{"compound": "Cu(111) (clean surface)", "system": "reaction Hf(NMe2)4 → C8H23HfN4* + H* (by C-H scission; Hf(NMe2)4 = tetrakis(dimethylamido)hafnium) at a full inhibitor layer of CF3COOH (bound by CF3COOH → C2O2F3* + ½ H2; 6.1 per nm²), less one molecule per cell,, surface cell area 1.48 nm²", "method": "r2SCAN+rVV10", "Bader net atomic charge of the reacting Cu at the saddle point [e]": 0.06, "Bader net atomic charge of the reacting C at the saddle point [e]": 0.62, "Bader net atomic charge of the reacting H at the saddle point [e]": -0.17}